Calculated properties

| formula | case | functional | remark | mean static dielectric constant at fixed strain | clamped static out-of-plane κ for a long axis about 55° and a 2-fold axis about 55° to the film normal, the normal lying in the obtuse angle | tr(ε<sub>∞</sub>)/3 | minimum principal value of the static relative permittivity tensor at fixed strain | middle eigenvalue of the static dielectric tensor at fixed strain | highest principal static k value at fixed strain |
|---|---|---|---|---|---|---|---|---|---|
| ZrO<sub>2</sub> with the monoclinic P21/c structure and 6.25% cationic substitution by Ti | clamped to the polar phase's (111) plane at +1% biaxial strain, in its own lowest orientation, one quasi-random Zr30Ti2O64 cell | PBEsol | not checked against measurements | 23.6 | 25.1 | 5.65 | 19.5 | 24.9 | 26.4 |